First-principles data

transition-state theory on rev-vdW-DF2//r2SCAN+rVV10 (no better than guessing on published processes) run on bare molybdenum(110) versus amorphous TiO2, OH coverage 4.1 nm⁻², initial uptake of MoCl5 after the inhibitor butanal (100 Pa; a layer with a one-molecule gap in each cell wherever it stays), precursor partial pressure 10 Pa (remark: this method missed its lab check on sticking probabilities; first steps on ideal surfaces, not a film's selectivity; one patch of a glass that a learned potential made; the limits are for a further step that takes 1 s or no time; this approach missed its lab check on selectivity; uptake on Mo(110) is rough; uptake on TiO2 is rough) finished: minimum log10 ratio of the uptake rate on Mo(110) to that on TiO2 at 250 °C = -5.4, minimum log10 ratio of the uptake rate on Mo(110) to that on TiO2 at 400 °C = -5.5, minimum log10 ratio of the uptake rate on Mo(110) to that on TiO2 at 550 °C = -6.3, upper limit of log10(R_Mo(110)/R_TiO2) for uptake at 250 °C = 0.3, upper limit of log10(R_Mo(110)/R_TiO2) for uptake at 400 °C = 1.2, upper limit of log10(R_Mo(110)/R_TiO2) for uptake at 550 °C = 1.7